Relaxed structures from a DFT study of these cases:
- an N vacancy with added 2 H near the interface of Si3N4 on the polar faces of GaN
- an N vacancy near the interface of Si3N4 on the polar faces of GaN

They can include metastable forms and reference structures, such as a clean host or a free molecule. Learned potentials proposed many of the starting structures, and made any amorphous part.

A periodic cell (Ga75H23N145Si50, charge -1, net moment 2 μB), relaxed in r2SCAN:
293
Lattice="11.4786 0 0 -0.4415 11.4701 0 -0.2932 -0.2245 23.9293" pbc="T T T"
H 7.191 10.337 0.024
N 10.157 1.226 0.452
N 0.036 6.621 0.528
N 9.178 4.401 0.68
N 6.123 4.979 0.745
N 1.68 0.434 0.83
N 6.984 1.97 0.783
N 3.834 2.714 0.833
N 0.759 3.56 0.831
N 3.052 5.781 0.841
N 2.161 8.862 0.82
N 10.531 9.635 0.77
N 4.301 11.096 0.79
N 8.295 7.358 0.909
N 5.255 8.082 0.878
N 7.404 10.411 1.008
Ga 8.726 2.502 1.256
Ga 10.129 7.837 1.333
Ga 9.222 10.97 1.314
Ga 0.397 1.678 1.364
Ga 5.686 3.175 1.405
Ga 10.946 4.874 1.413
Ga 7.838 5.565 1.445
Ga 4.745 6.265 1.401
Ga 1.78 7.033 1.356
Ga 0.831 10.185 1.377
Ga 6.523 0.287 1.46
Ga 3.363 0.904 1.456
Ga 2.578 4.093 1.454
Ga 6.988 8.618 1.547
Ga 3.909 9.34 1.489
N 0.343 1.757 3.331
N 8.778 2.525 3.263
N 10.954 4.847 3.329
N 1.681 7.104 3.336
N 10.092 7.859 3.295
N 0.8 10.137 3.349
N 9.204 10.952 3.287
N 6.519 0.218 3.403
N 3.46 0.966 3.4
N 5.641 3.279 3.36
N 2.558 4.022 3.395
N 7.859 5.566 3.365
N 4.801 6.333 3.37
N 6.985 8.627 3.449
N 3.896 9.379 3.404
Ga 1.666 0.466 3.979
Ga 10.072 1.256 3.976
Ga 6.999 2.018 3.962
Ga 3.887 2.756 4.019
Ga 0.789 3.53 3.988
Ga 9.196 4.288 3.977
Ga 6.088 5.051 4.015
Ga 3.012 5.826 3.979
Ga -0.064 6.618 4.003
Ga 8.335 7.352 4.005
Ga 2.107 8.876 4.011
Ga 10.513 9.66 3.963
Ga 7.439 10.441 3.999
Ga 4.329 11.173 4.048
Ga 5.215 8.098 4.052
N 1.669 0.489 5.947
N 10.068 1.257 5.935
N 6.987 2.019 5.928
N 0.792 3.548 5.941
N 9.196 4.308 5.929
N 3.005 5.84 5.944
N -0.081 6.612 5.949
N 8.316 7.37 5.947
N 10.504 9.673 5.922
N 7.427 10.437 5.948
N 3.885 2.78 5.968
N 6.094 5.067 5.958
N 5.205 8.122 5.987
N 2.112 8.902 5.958
N 4.325 11.185 5.989
Ga 6.54 0.239 6.588
Ga 3.433 1 6.596
Ga 0.353 1.77 6.592
Ga 8.743 2.527 6.578
Ga 5.657 3.279 6.587
Ga 2.557 4.061 6.592
Ga 10.96 4.824 6.585
Ga 7.863 5.583 6.563
Ga 4.763 6.332 6.607
Ga 1.692 7.118 6.591
Ga 10.078 7.898 6.58
Ga 6.98 8.651 6.576
Ga 3.874 9.398 6.605
Ga 0.787 10.179 6.595
Ga 9.188 10.946 6.581
N 3.437 1.018 8.547
N 8.735 2.543 8.534
N 5.652 3.286 8.539
N 10.97 4.842 8.543
N 7.852 5.604 8.505
N 1.693 7.139 8.539
N 10.072 7.926 8.527
N 6.961 8.662 8.526
N 3.864 9.398 8.548
N 9.17 10.962 8.534
N 6.524 0.238 8.55
N 0.353 1.789 8.558
N 2.553 4.074 8.553
N 4.76 6.336 8.563
N 0.783 10.193 8.564
Ga 9.184 4.345 9.125
Ga -0.077 6.652 9.142
Ga 8.301 7.391 9.124
Ga 1.68 0.511 9.194
Ga 10.063 1.27 9.171
Ga 6.972 2.02 9.182
Ga 3.88 2.808 9.187
Ga 0.809 3.564 9.227
Ga 6.103 5.064 9.166
Ga 2.983 5.852 9.214
Ga 5.199 8.13 9.164
Ga 2.104 8.915 9.215
Ga 10.488 9.711 9.205
Ga 7.412 10.436 9.175
Ga 4.299 11.183 9.155
N 8.304 7.414 11.046
N 1.695 0.534 11.146
N 10.049 1.286 11.118
N 3.884 2.835 11.137
N 9.186 4.39 11.055
N 6.114 5.038 11.126
N -0.073 6.7 11.071
N 5.191 8.11 11.119
N 7.391 10.43 11.146
N 4.263 11.14 11.093
N 6.98 2.003 11.158
N 0.81 3.587 11.232
N 2.967 5.874 11.172
N 2.088 8.934 11.193
N 10.448 9.771 11.188
Ga 10.952 4.927 11.65
Ga 6.456 0.195 11.711
Ga 8.765 2.609 11.687
Ga 7.851 5.658 11.724
Ga 4.765 6.303 11.728
Ga 10.056 7.947 11.719
Ga 6.963 8.629 11.719
Ga 3.474 1.03 11.754
Ga 0.337 1.771 11.811
Ga 5.653 3.26 11.771
Ga 3.874 9.355 11.789
Ga 0.761 10.241 11.8
Ga 9.092 11.038 11.823
Ga 2.585 4.106 11.921
Ga 1.653 7.153 11.851
H 3.822 1.182 13.309
H 0.286 1.507 13.355
H 0.666 10.296 13.409
N 8.996 2.968 13.544
N 6.136 -0.009 13.553
N 10.819 5.244 13.593
N 8.087 5.786 13.644
N 4.965 6.146 13.633
N 9.974 7.86 13.629
N 6.952 8.3 13.618
N 2.955 4.255 13.808
N 1.371 7.282 13.778
N 9.07 -0.01 13.917
N 5.608 3.155 13.87
N 3.961 8.764 13.862
H 0.012 4.572 14.007
H 2.421 0.737 14.131
H 6.577 3.432 14.073
Si 9.179 4.594 14.087
Si 8.384 7.431 14.159
Si 5.451 7.651 14.237
H 4.222 9.69 14.236
Si -0.236 6.885 14.276
H 0.434 2.609 14.403
Si 4.555 4.657 14.361
H 9.396 10.984 14.433
Si 5.697 1.337 14.6
Si 7.009 11.151 14.617
Si 8.863 1.716 14.686
Si 2.33 8.343 14.751
N 2.263 0.339 15.042
N 0.557 3.341 15.11
N 7.311 1.368 15.265
Si 2.188 3.827 15.27
Si 1.097 10.304 15.259
N 9.259 4.338 15.744
N -0.58 10.706 15.735
N 3.402 2.65 15.83
N 5.716 7.642 15.939
N 8.5 7.841 15.874
N 4.871 0.453 15.975
N 9.992 1.804 15.97
N -0.359 6.791 16.029
N 6.685 10.16 15.954
N 4.706 4.798 16.091
Si 3.228 1.036 16.248
Si 10.634 3.396 16.17
H 9.128 5.122 16.369
N 1.958 5.189 16.398
N 2.835 7.927 16.371
Si -0.161 0.866 16.465
Si 7.08 8.565 16.467
Si 9.843 7.585 16.92
Si 4.553 3.298 16.975
Si 4.442 7.873 17.003
Si 5.391 10.836 16.965
H 6.47 2.068 17.1
N 1.433 10.122 17.07
Si 3.455 5.356 17.215
Si 0.513 5.711 17.155
Si -0.237 10.212 17.368
N 11.084 4.162 17.612
N 4.334 9.545 17.573
N 5.734 2.361 17.748
Si 2.598 9.148 17.723
N 2.615 1.261 17.844
H 6.846 6.014 17.833
N 10.377 8.912 17.946
N -0.178 0.244 18.131
N 9.429 6.416 18.095
N 6.921 0.1 18.227
N 3.488 3.939 18.181
N 4.151 6.605 18.157
N 7.117 8.733 18.183
H 2.193 0.475 18.312
N 0.641 6.698 18.602
H 8.766 2.08 18.665
Si 7.958 5.955 18.793
Si 2.679 2.644 18.889
Si 7.403 10.315 18.936
Si 10.075 3.832 19.057
Si 5.93 1.244 19.174
N 9.642 2.154 19.176
N 8.373 4.386 19.333
Si 10.599 6.464 19.382
N 2.167 8.784 19.416
Si 10.345 0.63 19.514
N 8.988 10.601 19.591
Si 6.52 8.077 19.748
Si 10.15 9.255 19.66
Si 4.312 6.21 19.865
N 4.998 -0.124 19.966
N 1.327 2.955 19.952
Si 1.637 7.202 19.972
N 3.856 2.227 20.06
N 10.954 4.92 20.072
N 5.455 4.841 20.175
N 2.594 5.79 20.289
N 7.525 6.813 20.253
N 9.928 7.726 20.321
N 4.919 7.868 20.317
N 6.425 2.426 20.395
Si 7.132 3.997 20.441
N 6.645 9.702 20.351
N 2.164 0.268 20.509
Si 1.151 4.587 20.608
N 0.003 9.832 20.646
Si 1.745 10.012 20.635
Si 4.909 3.308 20.747
Si 3.796 0.692 20.797
Si 4.804 9.69 20.841
Si 1.146 1.545 21.06
N 11.005 0.886 21.186
H -0.36 10.644 21.16
Si 8.722 7.33 21.474
H 0.202 8.187 21.528
N 0.732 7.315 21.568
N 3.161 9.843 21.722
Si 7.285 10.054 21.941
N 8.377 0.249 22.163
N 7.369 4.278 22.174
N 0.788 4.784 22.314
N 8.226 8.7 22.327
N 4.509 3.607 22.393
N 9.566 5.985 22.352
N 5.551 10.123 22.434
H 7.573 0.785 22.512
N 4.092 0.921 22.469
Si 9.811 1.23 22.535
N 1.684 2.268 22.534
N 10.122 3.006 22.521
H 5.486 6.092 22.535
Si -0.145 6.197 22.648
Si 8.973 4.369 22.838
Si 5.783 4.699 22.926
Si 3.429 2.383 23.047
Si 0.382 3.318 23.041
Si 4.07 10.815 22.98
H 1.931 8.637 23.728
H 10.166 9.396 23.678
H 7.945 7.303 23.829
H 4.997 7.916 23.788

A periodic cell (Ga75H23N145Si50, charge +3), relaxed in HSE06:
293
Lattice="11.4786 0 0 -0.4415 11.4701 0 -0.2932 -0.2245 23.9293" pbc="T T T"
H 7.197 10.322 0.032
N 10.16 1.224 0.45
N 0.029 6.624 0.545
N 9.184 4.399 0.688
N 6.988 1.968 0.811
N 3.839 2.713 0.848
N 0.759 3.559 0.842
N 6.124 4.979 0.759
N 2.161 8.86 0.842
N 10.534 9.634 0.793
N 4.306 11.092 0.796
N 1.684 0.432 0.862
N 3.05 5.778 0.875
N 8.3 7.356 0.927
N 5.258 8.079 0.899
N 7.409 10.405 1.014
Ga 8.729 2.502 1.258
Ga 9.223 10.965 1.32
Ga 0.401 1.677 1.371
Ga 5.69 3.175 1.418
Ga 10.948 4.871 1.419
Ga 4.745 6.264 1.415
Ga 1.781 7.032 1.37
Ga 10.127 7.841 1.351
Ga 0.835 10.182 1.396
Ga 6.53 0.28 1.466
Ga 3.369 0.902 1.466
Ga 2.58 4.088 1.468
Ga 7.839 5.561 1.454
Ga 3.911 9.336 1.5
Ga 6.991 8.614 1.559
N 0.344 1.752 3.344
N 8.783 2.518 3.272
N 10.956 4.841 3.336
N 10.094 7.853 3.313
N 9.205 10.945 3.3
N 6.523 0.21 3.412
N 3.465 0.959 3.414
N 5.645 3.272 3.375
N 2.561 4.012 3.408
N 7.862 5.556 3.375
N 4.805 6.324 3.386
N 1.683 7.098 3.355
N 3.899 9.372 3.418
N 0.803 10.131 3.373
N 6.989 8.62 3.463
Ga 1.671 0.461 3.976
Ga 10.074 1.25 3.974
Ga 7 2.01 3.957
Ga 3.891 2.749 4.023
Ga 0.793 3.526 3.986
Ga 9.199 4.281 3.975
Ga 6.091 5.041 4.019
Ga 3.016 5.816 3.975
Ga -0.061 6.609 4.004
Ga 8.335 7.34 4.003
Ga 2.112 8.868 4.016
Ga 10.515 9.654 3.965
Ga 7.438 10.433 3.997
Ga 4.334 11.165 4.047
Ga 5.218 8.088 4.052
N 10.066 1.249 5.942
N 6.987 2.008 5.937
N 0.796 3.542 5.946
N 9.199 4.298 5.934
N 3.01 5.822 5.949
N 8.318 7.355 5.949
N 10.504 9.661 5.939
N 1.672 0.477 5.964
N 3.888 2.767 5.979
N 6.097 5.051 5.968
N -0.079 6.597 5.954
N 5.21 8.106 5.992
N 2.117 8.888 5.976
N 7.424 10.427 5.956
N 4.328 11.174 5.994
Ga 6.537 0.23 6.581
Ga 3.445 0.988 6.586
Ga 0.353 1.767 6.566
Ga 8.74 2.521 6.566
Ga 5.656 3.267 6.585
Ga 2.563 4.046 6.589
Ga 10.962 4.811 6.577
Ga 7.863 5.569 6.555
Ga 4.766 6.316 6.598
Ga 1.696 7.093 6.573
Ga 10.077 7.875 6.561
Ga 6.984 8.633 6.559
Ga 3.888 9.388 6.589
Ga 0.792 10.164 6.576
Ga 9.182 10.939 6.56
N 0.351 1.789 8.544
N 8.731 2.536 8.536
N 10.972 4.828 8.546
N 7.853 5.586 8.504
N 1.698 7.101 8.531
N 10.072 7.893 8.519
N 6.972 8.64 8.518
N 3.887 9.383 8.542
N 9.162 10.953 8.534
N 6.513 0.226 8.565
N 3.45 0.997 8.554
N 5.648 3.266 8.555
N 2.563 4.049 8.566
N 4.765 6.313 8.561
N 0.787 10.169 8.595
Ga 1.684 0.528 9.119
Ga 10.063 1.271 9.127
Ga 9.187 4.339 9.116
Ga -0.07 6.63 9.133
Ga 8.3 7.365 9.112
Ga 5.213 8.102 9.146
Ga 2.145 8.861 9.141
Ga 10.459 9.673 9.119
Ga 7.393 10.414 9.133
Ga 6.972 2.01 9.164
Ga 3.882 2.782 9.199
Ga 0.813 3.561 9.212
Ga 6.107 5.046 9.156
Ga 2.997 5.827 9.21
Ga 4.294 11.157 9.171
N 8.315 7.397 11.043
N 1.674 0.52 11.11
N 10.051 1.287 11.09
N 9.193 4.386 11.055
N 6.122 5.009 11.126
N -0.067 6.687 11.074
N 5.213 8.079 11.093
N 7.37 10.417 11.131
N 4.255 11.103 11.145
N 6.982 1.99 11.176
N 3.873 2.777 11.181
N 0.815 3.574 11.238
N 2.977 5.859 11.179
N 2.113 8.893 11.155
N 10.441 9.744 11.178
Ga 0.782 10.193 11.347
Ga 6.452 0.201 11.647
Ga 10.956 4.915 11.646
Ga 8.77 2.612 11.662
Ga 7.853 5.644 11.728
Ga 4.782 6.286 11.732
Ga 10.055 7.91 11.718
Ga 6.968 8.601 11.701
Ga 9.077 11.036 11.672
Ga 3.436 0.979 11.799
Ga 0.33 1.767 11.767
Ga 5.643 3.247 11.751
Ga 1.658 7.128 11.845
Ga 3.891 9.276 11.83
Ga 2.595 4.095 11.921
H 0.308 1.476 13.333
H 3.474 0.977 13.403
N 9.031 2.972 13.515
N 6.049 0.032 13.611
N 10.85 5.262 13.614
N 5.069 6.116 13.623
N 9.989 7.907 13.643
N 6.972 8.333 13.609
N 8.136 5.799 13.653
H 4.893 10.773 13.674
N 2.962 4.305 13.814
N 1.361 7.371 13.777
N 3.998 8.676 13.753
N 8.991 0.025 13.872
N 5.581 3.132 13.919
H 0.059 4.618 14.015
H 6.556 3.41 14.085
Si 9.211 4.593 14.084
Si 8.388 7.45 14.156
Si 5.439 7.686 14.194
H 9.33 10.948 14.214
Si -0.226 6.917 14.292
H 0.447 2.697 14.365
Si 4.566 4.691 14.369
H 1.627 1.032 14.54
Si 8.899 1.727 14.645
Si 2.546 8.29 14.625
Si 5.656 1.44 14.714
Si 6.997 11.167 14.665
N 7.323 1.379 15.22
N 0.612 3.313 15.161
Si 2.214 3.904 15.282
H 10.182 9.818 15.361
Si 1.238 10.25 15.371
N 1.664 0.592 15.463
N 9.252 4.235 15.735
N -0.563 10.435 15.702
N 10.181 1.73 15.831
N 3.393 2.688 15.835
N 5.738 7.646 15.91
N 8.521 7.91 15.868
N 4.739 0.444 15.956
N -0.375 6.798 16.035
N 6.64 10.181 15.96
N 4.679 4.832 16.1
Si 10.672 3.387 16.172
Si -0.089 0.684 16.286
N 2.867 7.955 16.307
Si 3.157 1.139 16.36
H 9.067 4.978 16.397
N 1.951 5.233 16.407
Si 7.07 8.578 16.466
Si 9.824 7.555 16.936
Si 4.546 3.352 16.997
Si 4.476 7.877 16.972
Si 5.342 10.837 16.994
H 6.494 2.124 17.149
N 1.475 10.087 17.096
Si 3.438 5.4 17.233
Si 0.5 5.729 17.173
Si -0.165 10.139 17.498
N -0.382 4.17 17.604
N 4.338 9.533 17.58
N 5.695 2.363 17.731
H 6.849 6.023 17.843
Si 2.647 9.089 17.753
N 2.566 1.339 17.921
N -0.114 0.277 17.966
N 10.365 8.892 17.965
N 9.428 6.4 18.109
N 6.866 0.129 18.209
N 3.486 3.984 18.195
N 4.123 6.659 18.158
N 7.115 8.761 18.174
H 2.23 0.551 18.452
N 0.633 6.723 18.605
Si 7.951 5.958 18.818
H 8.688 2.127 18.889
Si 7.383 10.355 18.915
Si 2.705 2.711 18.957
Si 10.082 3.863 19.049
N 9.685 2.177 19.059
Si 5.869 1.274 19.195
Si 10.378 0.671 19.448
N 8.383 4.393 19.352
Si 10.6 6.479 19.405
N 2.17 8.786 19.417
N 9.009 10.659 19.486
Si 10.106 9.264 19.679
Si 6.533 8.105 19.752
Si 4.318 6.239 19.88
N 4.988 -0.128 19.962
N 3.927 2.212 20.038
N 1.363 2.996 19.997
Si 1.629 7.211 19.989
N 10.969 4.934 20.07
N 5.455 4.86 20.182
N 2.596 5.816 20.297
N 7.521 6.828 20.258
N 9.911 7.741 20.334
N 4.929 7.899 20.309
N 6.67 9.733 20.342
N 6.445 2.448 20.386
N 2.164 0.29 20.504
Si 7.136 4.024 20.463
Si 1.158 4.621 20.643
N 0 9.882 20.551
Si 1.754 10.029 20.631
Si 3.8 0.684 20.82
Si 4.931 3.321 20.772
Si 4.807 9.705 20.843
N 11.013 0.91 21.133
Si 1.155 1.57 21.078
H -0.355 10.704 21.063
Si 8.709 7.336 21.494
H 0.157 8.181 21.506
N 0.707 7.328 21.56
N 3.162 9.871 21.711
Si 7.286 10.072 21.946
N 8.39 0.26 22.143
N 7.368 4.291 22.187
N 0.783 4.802 22.335
N 8.228 8.72 22.323
N 4.509 3.61 22.404
N 9.561 5.992 22.359
N 5.552 10.136 22.422
H 7.58 0.811 22.451
N 4.092 0.929 22.48
Si 9.812 1.239 22.536
N 10.127 3.007 22.521
H 5.476 6.096 22.547
N 1.684 2.274 22.553
Si -0.159 6.204 22.671
Si 8.974 4.371 22.852
Si 5.78 4.707 22.945
Si 4.076 10.823 22.989
Si 3.432 2.388 23.067
Si 0.381 3.327 23.057
H 10.173 9.394 23.704
H 7.953 7.292 23.849
H 4.999 7.907 23.811
H 1.929 8.638 23.753

A periodic cell (Ga75H23N145Si50, charge +2, net moment 1 μB), relaxed in HSE06:
293
Lattice="11.4786 0 0 -0.4415 11.4701 0 -0.2932 -0.2245 23.9293" pbc="T T T"
H 7.201 10.32 0.032
N 10.162 1.224 0.445
N 0.033 6.626 0.541
N 9.187 4.4 0.687
N 6.99 1.967 0.814
N 3.841 2.712 0.846
N 0.763 3.56 0.839
N 6.127 4.979 0.759
N 2.164 8.86 0.842
N 10.536 9.635 0.793
N 4.308 11.09 0.79
N 1.686 0.433 0.858
N 3.054 5.778 0.875
N 8.302 7.357 0.928
N 5.261 8.079 0.901
N 7.41 10.405 1.014
Ga 8.732 2.502 1.26
Ga 9.225 10.967 1.322
Ga 0.403 1.678 1.37
Ga 5.692 3.175 1.421
Ga 10.953 4.873 1.42
Ga 4.748 6.264 1.42
Ga 1.783 7.032 1.372
Ga 10.13 7.841 1.353
Ga 0.837 10.184 1.398
Ga 6.531 0.279 1.469
Ga 3.372 0.901 1.467
Ga 2.583 4.088 1.471
Ga 7.842 5.562 1.456
Ga 3.914 9.336 1.503
Ga 6.994 8.615 1.565
N 0.345 1.754 3.341
N 8.786 2.519 3.273
N 10.959 4.844 3.337
N 10.097 7.854 3.313
N 9.207 10.948 3.299
N 6.524 0.21 3.414
N 3.468 0.96 3.412
N 5.646 3.274 3.377
N 2.563 4.014 3.411
N 7.864 5.559 3.377
N 4.806 6.327 3.39
N 1.685 7.099 3.354
N 3.902 9.374 3.418
N 0.805 10.133 3.37
N 6.992 8.623 3.468
Ga 1.673 0.463 3.981
Ga 10.078 1.25 3.983
Ga 7.002 2.011 3.963
Ga 3.892 2.749 4.031
Ga 0.795 3.527 3.994
Ga 9.202 4.284 3.98
Ga 6.093 5.044 4.025
Ga 3.016 5.819 3.985
Ga -0.059 6.613 4.013
Ga 8.34 7.344 4.012
Ga 2.114 8.871 4.02
Ga 10.518 9.656 3.97
Ga 7.442 10.436 4.007
Ga 5.218 8.093 4.061
Ga 4.334 11.167 4.058
N 10.071 1.25 5.948
N 6.989 2.01 5.939
N 9.201 4.301 5.936
N 10.506 9.665 5.933
N 1.674 0.482 5.957
N 3.888 2.768 5.984
N 0.796 3.543 5.95
N 6.098 5.056 5.971
N 3.008 5.829 5.955
N -0.077 6.604 5.962
N 8.323 7.361 5.955
N 5.208 8.113 5.998
N 2.118 8.892 5.97
N 7.429 10.431 5.963
N 4.327 11.176 6.002
Ga 6.537 0.232 6.591
Ga 3.438 0.988 6.606
Ga 0.361 1.764 6.586
Ga 8.744 2.522 6.573
Ga 5.657 3.27 6.593
Ga 2.563 4.052 6.598
Ga 10.965 4.817 6.586
Ga 7.866 5.575 6.564
Ga 4.766 6.322 6.608
Ga 1.698 7.108 6.595
Ga 10.083 7.889 6.582
Ga 6.984 8.638 6.571
Ga 3.879 9.391 6.611
Ga 0.794 10.169 6.588
Ga 9.192 10.936 6.581
N 8.733 2.54 8.538
N 10.974 4.833 8.549
N 7.856 5.594 8.509
N 1.699 7.125 8.549
N 10.079 7.913 8.535
N 6.968 8.644 8.524
N 9.176 10.949 8.549
N 6.515 0.228 8.569
N 3.44 0.997 8.568
N 0.362 1.782 8.558
N 5.648 3.27 8.557
N 2.563 4.059 8.568
N 4.766 6.32 8.565
N 3.87 9.386 8.56
N 0.791 10.178 8.561
Ga 10.069 1.273 9.136
Ga 9.189 4.343 9.121
Ga -0.069 6.64 9.144
Ga 8.309 7.378 9.122
Ga 7.403 10.416 9.141
Ga 1.678 0.492 9.185
Ga 6.973 2.012 9.17
Ga 3.876 2.783 9.204
Ga 0.816 3.56 9.218
Ga 6.107 5.052 9.162
Ga 2.993 5.842 9.217
Ga 5.204 8.112 9.158
Ga 2.11 8.902 9.213
Ga 10.508 9.693 9.188
Ga 4.29 11.16 9.184
N 1.676 0.515 11.143
N 10.052 1.293 11.095
N 9.192 4.388 11.057
N 6.124 5.014 11.127
N -0.07 6.691 11.082
N 8.317 7.403 11.052
N 5.21 8.085 11.102
N 7.374 10.42 11.134
N 6.981 1.992 11.177
N 3.875 2.788 11.179
N 0.815 3.585 11.234
N 2.977 5.866 11.183
N 2.088 8.921 11.191
N 10.469 9.758 11.201
N 4.257 11.109 11.153
Ga 6.454 0.199 11.647
Ga 10.956 4.921 11.647
Ga 8.771 2.611 11.664
Ga 7.855 5.649 11.729
Ga 4.78 6.291 11.736
Ga 10.063 7.934 11.722
Ga 6.967 8.606 11.707
Ga 9.095 11.028 11.664
Ga 3.433 0.987 11.805
Ga 0.341 1.77 11.768
Ga 5.643 3.25 11.751
Ga 1.659 7.148 11.85
Ga 3.871 9.275 11.841
Ga 0.79 10.227 11.839
Ga 2.593 4.102 11.918
H 0.277 1.533 13.339
H 3.563 1.032 13.416
N 9.009 2.973 13.519
N 6.052 0.014 13.608
N 10.84 5.252 13.614
N 5.068 6.109 13.626
N 9.987 7.894 13.649
N 6.969 8.328 13.616
N 8.128 5.795 13.656
H 4.898 10.751 13.665
N 2.96 4.294 13.815
N 1.368 7.338 13.788
N 3.997 8.668 13.767
N 8.981 0.032 13.876
N 5.577 3.126 13.911
H 0.05 4.608 14.014
H 6.551 3.398 14.086
Si 9.202 4.59 14.086
Si 8.387 7.445 14.155
Si 5.431 7.681 14.199
H 9.339 10.967 14.192
Si -0.225 6.905 14.289
H 0.436 2.707 14.36
Si 4.564 4.682 14.365
H 1.603 1.081 14.52
Si 8.882 1.725 14.645
Si 2.532 8.296 14.639
Si 5.632 1.424 14.693
Si 6.994 11.164 14.666
N 7.302 1.374 15.218
N 0.606 3.314 15.164
Si 1.191 10.253 15.181
Si 2.212 3.893 15.283
H 10.14 9.829 15.323
N 1.644 0.6 15.421
N 9.247 4.234 15.739
N -0.59 10.428 15.662
N 10.169 1.729 15.83
N 3.383 2.669 15.836
N 4.728 0.433 15.949
N 5.736 7.636 15.917
N 8.52 7.901 15.87
N -0.377 6.781 16.033
N 6.64 10.174 15.96
N 4.679 4.811 16.097
Si 10.666 3.382 16.171
Si -0.092 0.673 16.254
Si 3.131 1.11 16.344
N 2.872 7.921 16.319
H 9.072 4.982 16.398
N 1.954 5.218 16.413
Si 7.067 8.569 16.462
Si 9.828 7.548 16.93
Si 4.536 3.33 16.991
Si 4.474 7.868 16.983
N 1.477 10.095 16.987
Si 5.335 10.83 16.982
H 6.475 2.097 17.131
Si 3.447 5.391 17.23
Si 0.502 5.719 17.166
Si -0.145 10.122 17.428
N 11.093 4.165 17.604
N 4.331 9.532 17.572
N 5.692 2.348 17.729
Si 2.625 9.107 17.693
H 6.848 6.015 17.845
N -0.112 0.254 17.937
N 2.558 1.327 17.915
N 10.389 8.885 17.947
N 9.426 6.398 18.108
N 6.87 0.12 18.203
N 3.489 3.973 18.194
N 4.147 6.637 18.162
N 7.115 8.753 18.172
H 2.204 0.544 18.439
N 0.632 6.71 18.601
H 8.716 2.107 18.789
Si 7.952 5.953 18.816
Si 2.7 2.702 18.949
Si 7.388 10.347 18.906
Si 10.084 3.856 19.047
N 9.694 2.167 19.052
Si 5.88 1.264 19.187
Si 10.391 0.657 19.422
N 8.383 4.385 19.351
Si 10.599 6.475 19.4
N 2.154 8.799 19.377
N 9.015 10.65 19.472
Si 6.534 8.101 19.747
Si 10.124 9.264 19.654
Si 4.322 6.234 19.878
N 4.991 -0.125 19.959
N 3.911 2.215 20.046
N 1.357 2.996 19.99
Si 1.631 7.217 19.966
N 10.965 4.931 20.071
N 5.458 4.855 20.188
N 2.597 5.82 20.29
N 7.522 6.825 20.257
N 9.913 7.745 20.322
N 4.93 7.897 20.307
N 6.673 9.73 20.337
N 6.441 2.441 20.384
N 2.164 0.29 20.5
Si 7.136 4.015 20.461
Si 1.157 4.623 20.635
N 0.002 9.877 20.555
Si 1.753 10.029 20.609
Si 3.8 0.684 20.814
Si 4.929 3.316 20.768
Si 4.808 9.704 20.833
N 11.013 0.91 21.122
Si 1.154 1.57 21.07
H -0.357 10.69 21.074
N 0.71 7.329 21.548
Si 8.713 7.339 21.486
H 0.161 8.184 21.496
N 3.161 9.868 21.695
Si 7.287 10.069 21.94
N 8.391 0.257 22.14
N 7.372 4.284 22.185
N 0.787 4.803 22.33
N 8.228 8.717 22.322
H 7.583 0.807 22.449
N 4.513 3.604 22.404
N 9.565 5.995 22.355
N 5.551 10.133 22.416
N 4.09 0.923 22.477
Si 9.815 1.238 22.525
N 1.685 2.274 22.548
N 10.131 3.007 22.518
H 5.481 6.092 22.547
Si -0.153 6.207 22.663
Si 8.978 4.372 22.849
Si 5.784 4.702 22.944
Si 4.074 10.818 22.982
Si 3.433 2.385 23.064
Si 0.385 3.328 23.053
H 10.174 9.394 23.704
H 7.956 7.296 23.849
H 5.005 7.906 23.813
H 1.931 8.638 23.752
